[SevenNet-l3i5 (machine-learned potential)] YGaSiGe in P4/mmm, tetragonal: heat of formation = -0.4 eV/atom
[r2SCAN+rVV10] W₂VSe₄Te₂ in P3m1, trigonal: heat of formation = -0.5 eV/atom
[r2SCAN+rVV10] LaMnAl₆ in P4/mmm, tetragonal, ferromagnetic (remark: doubtful: it includes the strain energy of another functional's geometry): heat of formation = -0.3 eV/atom
[HSE06 hybrid DFT] antifluorite diberyllium carbide: heat of formation = -0.3 eV/atom [experimental value: formation enthalpy = -117.15 kJ/mol (298.15 K)]
[DFT-LDA] Mg₂Pb₃Se₄Te in Imm2, orthorhombic (remark: doubtful: it includes the strain energy of another functional's geometry): heat of formation = -0.6 eV/atom
[rMS-RPBEl] CePt₂Zn₃ in P6/mmm, hexagonal (remark: doubtful: it includes the strain energy of another functional's geometry): heat of formation = -0.7 eV/atom
[PET-OMat-S (machine-learned potential)] AgIn₂AsSe₂ in I4̄m2, tetragonal: heat of formation = -0.4 eV/atom
[DFT-LDA] SrCaZr₂O₆ in P4/mmm, tetragonal (remark: doubtful: it includes the strain energy of another functional's geometry): heat of formation = -3.7 eV/atom
[PBEsol+D3] Ga3AlN4 in Cm (remark: doubtful: it includes the strain energy of another functional's geometry): heat of formation = -0.8 eV/atom
[SevenNet-l3i5 (machine-learned potential)] Sr₂HfPt₄Ga₃ in P4̄m2, tetragonal: heat of formation = -0.9 eV/atom
[LAK] RbICl₆ in R3̄m, rhombohedral: heat of formation = -0.9 eV/atom
[r2SCAN+D3(BJ)] C₁₇H₁₀N₅O₈Se₄ in P1̄, triclinic: heat of formation = -0.1 eV/atom
[r2SCAN meta-GGA] PbMoF₆ in R3̄, rhombohedral: heat of formation = -2.6 eV/atom
[r2SCAN meta-GGA] Mn₂Hg₂SeTe₃ in Cm, monoclinic: heat of formation = -0.4 eV/atom
[r2SCAN meta-GGA] Al4SnSe8 in R3m: heat of formation = -0.8 eV/atom
[WC] Mn₂CuGaN in P4/mmm, tetragonal (remark: not the ground state; doubtful: it includes the strain energy of another functional's geometry): heat of formation = -0.2 eV/atom
[r2SCAN+D3(BJ)] In₄AlP₅ in I4̄m2, tetragonal (remark: doubtful: it includes the strain energy of another functional's geometry): heat of formation = -0.4 eV/atom
[MACE-MPA-0 (machine-learned potential)] YBiO₂Te in P2₁/m, monoclinic: heat of formation = -2.0 eV/atom
[DFT (PBEsol)] Sn₂BiInSe₂S₃ in Cm, monoclinic: heat of formation = -0.4 eV/atom
[DFT-LDA] In4SnSb2Se in I-42m (remark: doubtful: it includes the strain energy of another functional's geometry): heat of formation = -0.1 eV/atom
[HSE06 hybrid DFT] Cu3FePdNi3 in P4mm (remark: doubtful: the cell isn't fully relaxed): heat of formation = -0.1 eV/atom
[BEEF-vdW] Ni4AuAgIn6 in P2/m: heat of formation = -0.1 eV/atom
[PET-OMat-S (machine-learned potential)] CaPdPb₄ in Cmcm, orthorhombic: heat of formation = -0.3 eV/atom
[DFT (PBEsol)] Ca₂MgSi₂S₇ in P4̄2₁m, tetragonal: heat of formation = -1.3 eV/atom